crystal, symmetry, system, functional, remark, ΔE_sub [eV]
cubic trihafnium tetranitride, -, "substitutional La on the Hf site, sublattice concentration 1/12", LDA, doubtful: it includes the strain energy of another functional's geometry, 3.92
La3Te2S, P-3m1, "Br substituting for Te, 1 in 8", LDA, doubtful: it includes the strain energy of another functional's geometry, -0.11
AuInMg, F-43m, "substitutional Sn on the In site, sublattice concentration 1/16", MACE-MPA-0 (machine-learned potential), -, -0.16
Au2CuPd5, I4/mmm, "substitutional Ag on the Pd site (next to 4 Au and 8 Pd), sublattice concentration 1/20", PBEsol, -, 0.04
Ag7Pd5SbSn3, Pm, "substitutional Zn on the Ag site (site 6 of 7), sublattice concentration 1/14", HSE06, -, -0.35
ordered YTe0.5Se0.5, P4mm, "substitutional Br on the Te site, sublattice concentration 1/8", HSE06, -, 0.69
Ge2S3Sb, P-1, "substitutional Te on the Sb site, sublattice concentration 1/6", mBEEF, doubtful: it includes the strain energy of another functional's geometry, 0.44
Al2As4Ga5P3, P1, "substitutional Sn on the Al site (next to 4 As), sublattice concentration 1/4", r2SCAN, doubtful, 2.18
ordered Zr0.75Ti0.25N, I4/mmm, "substitutional O on the N site (next to 1 Ti and 5 Zr), sublattice concentration 1/16", LDA, doubtful: it includes the strain energy of another functional's geometry, -1.37
Mg3TaPd4, P4/mmm, "Nb substituting for Ta, 1 in 4", PBEsol, -, -0.02
hcp nickel, -, "substitutional Cu, sublattice concentration 1/36", r2SCAN+rVV10, -, 0.19
IrV3Zr2, R-3m, "substitutional Mo on the vanadium site, sublattice concentration 1/12", PET-OMat-S (machine-learned potential), -, 0.10
CoCr2, I4/mmm, "substitutional Rh on the Co site, sublattice concentration 1/9", HSE06, -, -0.59
InGa5N2As4, Pm, "Bi substituting for As (site 3 of 4), 1 in 8", PBEsol+D3(BJ), doubtful: it includes the strain energy of another functional's geometry, 1.22
ordered Mg0.75Hg0.25Te, P-43m, "substitutional P on the Te site, sublattice concentration 1/16", r2SCAN+SOC, doubtful: it includes the strain energy of another functional's geometry, 1.82
Cd5HgSe3Te3, P3m1, "substitutional S on the Se site (site 1 of 3), sublattice concentration 1/9", r2SCAN, -, 0.04
La3FeAl3Si2, P31m, "Ge substituting for Si, 1 in 6", LDA, -, -0.29
L10 VIr, P4/mmm, "Au substituting for V, 1 in 16", r2SCAN, -, 1.70
zirconium trisulphide, P2_1/m, "substitutional Co on the S site (site 1 of 3), sublattice concentration 1/24", HSE06, doubtful: it includes the strain energy of another functional's geometry, 1.30
Cd6S4Se3Zn, R3m, "substitutional Sb on the S site (site 3 of 4), sublattice concentration 1/12", r2SCAN+D3(BJ)-ATM, doubtful: it includes the strain energy of another functional's geometry, 2.92
Sc5Si2Te, Fmmm, "substitutional P on the Te site, sublattice concentration 1/4", r2SCAN, -, -0.25
AlAs3In5N3, Cm, "substitutional Si on the As site (site 2 of 3), sublattice concentration 1/9", LDA, doubtful: it includes the strain energy of another functional's geometry, 1.26
Nb3S4, P6_3/m, "substitutional Ta on the Nb site, sublattice concentration 1/12", PET-OMat-S (machine-learned potential), -, 0.17
Ga2SrTe4, Cccm, "substitutional Ba on the Sr site, sublattice concentration 1/4", r2SCAN, -, -0.39